Nb2Mo2CN3 (P3m1), at 6 GPa by revTPSS => D(E) averaged from about 0.2 eV below to about 0.2 eV above EF 0.370 states/eV per atom
Ru2V3 (C2/c), with the lattice vectors of V3Co2 by DFT-HSE06 => D(E) averaged from about 0.4 eV below to about 0.4 eV above EF 0.655 states/eV per atom